Task: estimate the r2SCAN result for a Ga atom (bonded to 4 O; 3.91 Å from the defect) at interstitial H (charge +1; as a hydroxyl; nearest metals Zn at 2.2 Å, Zn at 2.4 Å, In at 2.6 Å, Zn at 2.6 Å and Ga at 2.9 Å) in In-Ga-Zn oxide (amorphous, 1:3:2 metal atomic ratio) (remark: not checked against measurements; a learned potential made the glass; without the cell's charged background, about 0.2 eV higher per unit of positive charge; with the core hole its sign may differ).
Answer: initial-state contribution to the Ga 1s binding energy shift from the average over Ga atoms in the defect-free film 0.27 eV and initial-state ΔBE(Ga 1s) vs. the same atom without the defect 0.05 eV

Q: What does PBEsol give for hexagonal WC [No. 187] (structure type WC, [0001] tensile test at a constant 8 GPa confining pressure, otherwise relaxed, stress and strain zeroed after hydrostatic loading) (remark: past the first instability in r2SCAN)?
A: The Cauchy stress at 15% tensile strain is 96.5 GPa, the Cauchy stress at 17.5% tensile strain is 104.6 GPa, the Cauchy stress at 20% tensile strain is 110.0 GPa, the Cauchy stress at 22.5% tensile strain is 113.2 GPa, the Cauchy stress at 25% tensile strain is 115.1 GPa and the Cauchy stress at 27.5% tensile strain is 116.4 GPa.

Task: estimate the r2SCAN+rVV10//rev-vdW-DF2 result for Ti(cyclo[CCHCHCHCHCH])* dissociation on Si/Ti-terminated Ti5Si3(0001) (yielding Ti* + cyclo[CCHCHCHCHCH]*) (remark: this method puts whole depositions too far uphill; run without spin, with rev-vdW-DF2's change with spin added; the program warned about an electronic state).
Answer: reaction energy at infinite separation of the adsorbed species 0.39 eV

Task: estimate the HSE06 result for F on O's site next to Hf on Y's site in cubic Y2O3 [Ia-3] (charge -1, spin 1/2, on the Y site with 6 O at a mean 2.28 Å, about C1 symmetry, nucleus: O with 4 Y at 2.22 to 2.30 Å, 4.07 Å from the atom with the most spin).
Answer: p-projected spin magnetization within the atom's PAW sphere 0.015 electrons

Q: What does binary-encounter-Bethe (BEB) theory on Hartree-Fock orbitals with an ωB97M-V threshold give for gaseous Ni(PH3) (name: (phosphine)nickel) (remark: not checked against measurements; its ionization threshold is unsure)?
A: The maximum of the total ionization cross section σ_ion(E) for electron collisions is 9.86 Å².

Task: estimate the harmonic transition-state theory on r2SCAN+rVV10//rev-vdW-DF2 result for the reaction Ir(Me-amd)(CO)2* → Ir(Me-amd)(CO)* + CO* on Ir(111) precovered with 5.0 C2H5 per nm² (1.61 nm² cell, Me-amd: N,N'-dimethylacetamidinate) (remark: the same calculation in rev-vdW-DF2 missed its lab check on clean surfaces' barriers; may be too fast, as any rise to the separated fragments isn't counted).
Answer: log₁₀ of the forward rate constant kf (s⁻¹) at 200 °C 10.1, log₁₀ of the forward rate constant kf (s⁻¹) at 300 °C 10.7, log₁₀ of the forward rate constant kf (s⁻¹) at 400 °C 11.1 and log10 of the reactive sticking coefficient at 300 °C, neglecting site blocking by the layer 0.0

Q: What does r2SCAN+rVV10 give for the reaction Si-O + NH3 → Si-NH2 + H-O of one molecule with one Si-O bond in amorphous La2Si2O7 (at one 1.62 Å bond picked for a low transition state, with the attacked Si bonded to 4 O, and the leaving O to 1 Si and 2 La at angles of 85° and 125° to the bond, with the molecule beside it, before it reacts) (remark: a learned potential made the glass; other bonds change too)?
A: The Bader charge on the attacked Si atom is 3.20 e, the net atomic charge of the leaving O from Bader analysis is -1.56 e, the Bader charge of the nitrogen from the molecule is -1.31 e and the Bader charge q(H) of the transferred atom is 0.46 e.

Q: What does r2SCAN give for RhAl [Pm-3m] (in tension along [100], other stresses relaxed) (remark: past the first instability in r2SCAN)?
A: The strain energy at 27.5% tensile strain is 328.5 meV/atom, the strain energy at 30% tensile strain is 380.5 meV/atom, the strain energy at 32.5% tensile strain is 435.3 meV/atom, the strain energy at 35% tensile strain is 493.1 meV/atom, the strain energy at 37.5% tensile strain is 554.1 meV/atom and the strain energy at 40% tensile strain is 617.9 meV/atom.

Task: estimate the DD-PBE0 on HSE06 geometries result for a substitutional Rh impurity (RhC) in cubic C [No. 227] (q = 0, S = 1/2, approximately C_3v symmetry).
Answer: total carbon spin population 0.72 electrons and total rhodium spin population 0.28 electrons

Task: estimate the PBEsol result for Sn randomly substituted for Al in tetragonal CuAl2 [No. 140] (concentration 9% on the aluminum sublattice, 6.2 per 100 sites overall).
Answer: typical Sn–Sn nearest-neighbor distance 3.85 angstrom, typical shortest Sn–Cu distance for each Sn atom 2.64 angstrom, typical shortest Sn–Al distance for each Sn atom 2.77 angstrom, typical Cu–Cu nearest-neighbor distance 2.44 angstrom, typical shortest Cu–Al distance for each Cu atom 2.54 angstrom and typical Al–Al nearest-neighbor distance 2.72 angstrom

Q: What does rev-vdW-DF2 on r2SCAN+rVV10 geometries give for the reaction Si-H + H2 → Si-H + H2 of one molecule with one Si-H bond in amorphous SiCN:H with a hydrogen content of 21 at.% (simulation cell Si46N32C26H28) (one 1.46 Å Si–H bond chosen for a low-energy product, attacked Si bonded to 1 H + 2 N + 1 C, leaving H bonded to 1 Si) (remark: barely checked against measurements; the glass is a bond-switching model; other bonds change too; this glass's gap and easiest reactions may be those of defects; probably about 0.2 eV too low, to judge by coupled cluster on molecules)?
A: The ΔE‡ (relative to the separated gas molecule and glass) is 2.38 eV and the Ea (from the molecule's lowest state next to the bond) is 2.56 eV.

Q: What does r2SCAN+rVV10 give for the 10-cation-layer free-standing (0001) slab of hexagonal wurtzite ZnO (P63mc) (2×2 supercell, 2 OH⁻ adsorbed on the positive surface and as many H⁺ on the negative surface per 36 Å² cell) (remark: not checked against measurements)?
A: The avg. bond length (cation layer no. 7 from the +P surface) is 1.970 angstrom, the avg. bond length (cation layer no. 8 from the +P surface) is 1.970 angstrom, the avg. bond length (cation layer no. 9 from the +P surface) is 1.971 angstrom and the avg. bond length (cation layer no. 10 from the +P surface) is 1.956 angstrom.